Calculated properties

## intermetallic CaGa4 [I4/mmm], Na_Ca, 1 in 9
PBEsol results
remark: doubtful
electronic DOS in a window of about ±0.4 eV centered on the Fermi energy: 0.259 states/eV per atom